Simulation summary

At the ωB97M-V//r2SCAN+rVV10 with a CCSD(T) cluster correction level, the reaction OH* + EtSH → SEt* + H2O (surface group's replacement) on hydroxylated (101) surface of α-cristobalite SiO2, 4.9 OH nm⁻², all single silanols (1.63 nm² simulation cell) (remark: not checked against measurements) shows an adsorption energy before reaction (negative if bound) of -0.60 eV, a reaction energy (from the separated reactants to the separated products) of 0.44 eV, a reaction energy (from the separated reactants to the adsorbed products, before desorption) of -0.07 eV and a desorption energy of the gaseous product of 0.52 eV.